{"formula": "a-InGaZnO4 (cooling rate 270 K/ps)", "case": "O atom (neighbours Ga at 1.84 Å (which has 4 O), Zn at 1.97 Å (4 O), In at 2.08 Å (3 O); 2.93 Å from the defect) at an O vacancy holding one H (charge -1; as H on metal; the missing O was bonded to 1 In and 3 Zn; nearest metals In at 1.6 Å, In at 1.8 Å, Zn at 2.0 Å, Zn at 3.6 Å and In at 3.9 Å)", "xc": "r²SCAN", "remark": "such values missed their lab check; a learned potential made the glass; metals trap two of the electrons, and in HSE06 such forms are almost never as stable as charge +1; includes a lasting rearrangement of the glass", "oxygen-17 quadrupolar coupling C_Q [MHz]": 5.02, "η (EFG)": 0.53}